Calculated properties

With CCSD(T)//PBE0-D3(BJ), we obtain for the gas-phase reaction SiH2Br2 + H2O → SiHBr2(OH) + H2 an enthalpy of reaction at 298 K of -95.7 kJ/mol.
With rev-vdW-DF2, we obtain for CH3CH(CH3)OH/TiN(100) with mixed N/Ti termination a minimum adsorbate–surface O–Ti distance of 2.29 angstrom, a d_C–C of the adsorbed species of 1.52 angstrom and a carbon–oxygen bond length in the adsorbate of 1.46 angstrom.
With ωB97M-V//ωB97X-D3(BJ), we obtain for gaseous Si(NHMe) (name: (methylamido)silicon) a Si 3p weight in the hole orbital created by vertical ionization of 95 % and a root-mean-square (RMS) radius of the orbital from which the electron is removed in vertical ionization of 1.7 angstrom.
Calculations on the gas-phase dissociation tBuF⁺ → tBu⁺ + F (parent molecule: tert-butyl fluoride) with ωB97M-V//ωB97X-D3(BJ) (remark: not checked against measurements) yield a fragmentation energy at 0 K of 1.21 eV.
Calculations on an O atom (bonded to 2 In and 1 Ga at 1.86 to 2.16 Å) in amorphous In-Ga-Zn oxide (In:Ga:Zn = 2:2:1) (defect-free, quenched sample 5) with r²SCAN with semicore states (remark: such values missed their lab check; a learned potential made the glass) yield a ¹⁷O quadrupole coupling constant (C_Q) of 5.27 MHz.
Calculations on the reaction Mo((CH3)3CN)2(N(CH3)2)2* + O* → Mo(CH3C(CH2)(CH3)N)((CH3)3CN)(N(CH3)2)2* + OH* on Mo(111) with rev-vdW-DF2 (remark: this method missed its lab check) yield an activation energy Ea (reference: reactants adsorbed separately) of 0.84 eV.
Calculations on subsurface interstitial O under the Ru/Si-terminated CsCl-type RuSi(110) surface (1.4 × 10¹⁴ O atoms/cm², most stable position in the 2.15–4.3 Å depth range) with rev-vdW-DF2 yield a maximum displacement of the host atoms of 0.62 angstrom and a host-lattice distortion energy E_dist of 2.19 eV.
With CCSD(T)//ωB97X-D3(BJ), we obtain for C2HCl3 → CHClCCl + Cl (gas phase) (parent molecule: trichloroethylene) (remark: not checked against measurements) a bond strength (BDE, 0 K) of 3.78 eV.
Calculations on Ti-doped polar orthorhombic ZrO2 (Pca2₁) with Ti on 6.25% of cation sites (zero pressure, single Zr30Ti2O64 SQS realization, uniform (no nucleation or domain walls) switching through the tetragonal phase) with r²SCAN+rVV10 (remark: not checked against measurements) yield a polarisation switching barrier of 37.7 meV per formula unit, an energy of the switched state relative to the initial state, with the dopant sites unchanged of 2.6 meV per formula unit and a spontaneous polarisation along c, taken as half the switched charge of 52.8 μC cm⁻².
With DFT-PBEsol, we obtain for the band of the antisymmetric C-H stretch of CH3 bonded to Si (2 modes per cell) at the reacting site before the step SiH2CH3* → SiH* + CH4(g) (at two bonded surface atoms (Si-SiH2CH3 and Si-H)) on (110)-oriented silicon with hydrogen surface termination outside the reaction site (lateral cell size 1.3 nm²) a bond length averaged over the stretching bonds of 1.103 angstrom.
Calculations on slip by 1/6[11-2] on the (111) plane in GaSb in No. 216 (glide-set slip next to an existing ISF, twinning path) with LDA on r²SCAN geometries (remark: not checked against measurements) yield a γus (normal relaxation only, referenced to perfect crystal) of 1130 mJ/m² and a generalised planar fault energy at full slip, measured from the fault-free crystal, with relaxation restricted to the normal direction of 45.9 mJ/m².
Calculations on Si(CH3)2(OC(CH3)(CHC(CH3)(O)))* dissociation to CH3* + Si(CH3)(OC(CH3)(CHC(CH3)(O)))* on the (111) facet of nickel with optB88-vdW//rev-vdW-DF2 (remark: the same calculation in rev-vdW-DF2 missed its lab check) yield an intrinsic activation energy of the surface step, from the adsorbed reactant of 0.52 eV.
With r²SCAN ΔSCF on r²SCAN+rVV10 geometries, we obtain for a C atom (bonded to H, 2 C and Co; one of 5 alike) of intact adsorbed CoCp(CO)2 on Si-terminated bare CoSi2(111) surface (outermost trilayer Si-Co-Si) (adsorption density 0.91 nm⁻²) (remark: its lab check passed, but had no case like this; partly dissociated, with a bond stretched by over 18%) a C 1s BE (vs. EF, one-point calibration to experiment) of 284.64 eV.
Calculations on the gas-phase reaction [V(OiPr)4]2 → 2 V(OiPr)4 with ωB97M-V//PBE0-D3(BJ) (remark: not checked against measurements; a ground state's spin is unsure) yield a Δ_dissH(298 K) of 110.4 kJ/mol, a Gibbs free energy of reaction at 298 K and 1 bar of 29 kJ/mol, a Gibbs free energy of reaction at 500 K and 1 bar of -22 kJ/mol and a Gibbs free energy of reaction at 700 K and 1 bar of -71 kJ/mol.
Calculations on the gas-phase dissociative electron attachment e⁻ + BiCl3 → BiCl2⁻ + Cl with B2GP-PLYP-D3(BJ)//ωB97X-D3(BJ) (remark: not checked against measurements) yield a thermodynamic threshold (T = 0 K) of 0.66 eV.
With HSE06 on r²SCAN geometries, we obtain for an O atom (bonded to 2 Ga and 1 Zn at 1.86 to 2.00 Å) in low-density a-InGaZnO4 (ρ = 5.24 g/cm³) (defect-free, melt-quenched sample 2) (remark: such values missed their lab check; a learned potential made the glass) a ¹⁷O quadrupole coupling constant (C_Q) of -2.32 MHz.
Calculations on the reaction CHCHC* → CCHC* + H* on Rh(111) precovered with 2.0 CN per nm² (1.01 nm² cell) with harmonic transition-state theory on rev-vdW-DF2 (remark: this method missed its lab check on clean surfaces' barriers) yield a log10(kf/s⁻¹) at 200 °C of 5.6, a log10(kf/s⁻¹) at 300 °C of 6.9, a log10(kf/s⁻¹) at 400 °C of 7.9 and a log10(k_rev/s⁻¹) at 300 °C, per site at unit coverages of 9.0.
Calculations on wurtzite Al0.67Sc0.33N with Ga on 8.33% of the cation sites ((0001) film at -3% biaxial strain, one quasi-random Al28Sc16Ga4N48 cell, single domain) with r²SCAN+rVV10 (remark: not checked against measurements) yield an e33 of 1.42 C/m2, an e31 of -0.77 C/m2, an e15 of -0.49 C/m2 and an e31,f piezoelectric coefficient of a substrate-clamped film of -1.44 C/m2.
With ωB97M-V//r²SCAN+rVV10, we obtain for the reaction Al* + 3 F* + 3 HNMe2(g) → Al vacancy + Al(NMe2)3(g) + 3 HF(g) at a top Al atom (originally bonded to 4 F and 2 O) on a-AlOF (1.39 nm² cell of a rebuilt version of the surface) (remark: r2SCAN+rVV10 missed its lab check on which materials etch; one site of one small amorphous model) a ΔE_rxn per atom removed (overall reaction) of 8.48 eV.
Calculations on one Ag atom on a suspended 1H-MoS2 monolayer having a single upper-face S vacancy, with 6% biaxial tensile strain with RPBE on r²SCAN+rVV10 geometries (remark: the same calculation in r2SCAN+rVV10 missed its lab check) yield an E_sheet + E_free atom − E_sheet+atom at the most stable site of 2.28 eV, an energy of the transition state for crossing the sheet, with the free atom as zero of 0.88 eV, an energy of the most strongly bound site measured from the adatom state on the pristine sheet of -1.93 eV and a transition-state energy for passing through the sheet, relative to an adatom on the pristine sheet of 1.23 eV.
Calculations on polar orthorhombic (Pca21) Hf0.5Zr0.5O2 with Ce on 12.5% of the cation sites ((001) film at +2% biaxial strain, one quasi-random Hf14Zr14Ce4O64 cell, single domain, axis 1 the long one and 3 along the polarization as counted from fluorite) with DFT-PBEsol (remark: not checked against measurements) yield an elastic constant C44 of 75 GPa, an elastic constant C55 of 59 GPa and an elastic constant C66 of 89 GPa.
Calculations on NiAl (CsCl prototype), Σ3 (112)[1-10] symmetric tilt grain boundary, Si on Ni site (energetically preferred site, 0.80 nm² of boundary area per solute atom) with DFT-r2SCAN yield a nearest Ni neighbour distance from the Si solute of 2.24 angstrom, a nearest Al neighbour distance from the Si solute of 2.49 angstrom and a silicon solute atomic volume from Voronoi analysis of 12.6 Å^3.
Calculations on gaseous RhHCl2 (name: dichlorohydridorhodium) with ωB97M-V//ωB97X-D3(BJ) (remark: a ground state's spin is unsure) yield a spin degeneracy of the electronic ground state of 3.
Calculations on trichloro(propyl)silane adsorbed on clean copper (111) surface (surface cell area 0.88 nm², p = 10 Pa) with transition-state theory on optB88-vdW//r²SCAN+rVV10 (remark: not checked against measurements) yield a common logarithm of the fraction of sites occupied by the intact molecule at equilibrium at 250 °C, disregarding reactions of -6.5.
With DFT-HSE06, we obtain for Hg on Ga's site in wurtzite GaN in P63mc (net spin 1 μB at charge 0 and 0 μB at charge -1) (remark: from an extrapolated curve; such barriers missed their lab check, and real ones can be far lower) a classical thermal barrier for hole capture from the 1D configuration-coordinate model, starting charge state -1 of 0.10 eV.
With ωB97M-V//ωB97X-D3(BJ), we obtain for the gas-phase dissociation ScEtCl2⁻ (rearranged) → ScCl2 + C2H5⁻ (remark: not checked against measurements; unsure, as CCSD(T) disagrees) a fragmentation energy at 0 K of 4.30 eV.
Calculations on the ligand dissociation step Ta(cyclo[CCHCHCHCH])(ad) → cyclo[CCHCHCHCH](ad) + Ta(ad) on the Si-terminated (10-12) facet of TaSi2 with r²SCAN+rVV10//rev-vdW-DF2 (remark: the same calculation in rev-vdW-DF2 missed its lab check) yield an intrinsic activation energy of the surface step, from the adsorbed reactant of 3.40 eV.
With r²SCAN+rVV10, we obtain for antipolar orthorhombic (Pbca) ZrO2 with Al on 6.25% of the cation sites and compensating vacancies on 1.56% of the O sites (clamped to the polar phase's (001) plane at +3% biaxial strain, in its own lowest orientation, one quasi-random Zr30Al2O63 cell) an effective coordination number around Al of 4.7, an average length of bonds to Al of 1.919 angstrom, an effective coordination number around Zr of 6.6, an average length of bonds to Zr of 2.163 angstrom, an effective coordination number around O of 3.3 and an average length of bonds to O of 2.142 angstrom.
Calculations on ZrO2:Al,Nb (12.5 and 12.5 cat%, respectively) in the monoclinic P21/c phase (cell and ions relaxed to zero stress, single Zr24Al4Nb4O64 SQS cell) with DFT-HSE06 (remark: not checked against measurements) yield a calculated band gap (counting any defect levels) of 4.62 eV.
Calculations on the product complex for the gas-phase ligand-exchange reaction GaF3 + AlCl3 → GaClF2 + AlCl2F (spin singlet) with PW6B95-D3(BJ)//ωB97X-D3(BJ) (remark: not checked against measurements) yield a H_rel (298 K, separated reactants as zero) of -237.9 kJ/mol.
Calculations on SiF2CH3(ads) on TiSi2(021) (C49 structure, Si termination, a < c < b) with optB88-vdW//rev-vdW-DF2 (remark: the same calculation in rev-vdW-DF2 missed its lab check) yield a formation energy (gas-phase reference states: CH4, SiH4, HF, H2) of -3.22 eV.
Calculations on gaseous SiMe2Et (name: ethyldimethylsilicon) with ωB97M-V//ωB97X-D3(BJ) yield a Si 3p weight in the hole orbital created by vertical ionization of 66 %, a H 1s weight in the hole orbital created by vertical ionization of 11 %, a Si 3s weight in the hole orbital created by vertical ionization of 11 %, a C 2p weight in the hole orbital created by vertical ionization of 8 % and a root-mean-square (RMS) radius of the orbital from which the electron is removed in vertical ionization of 1.7 angstrom.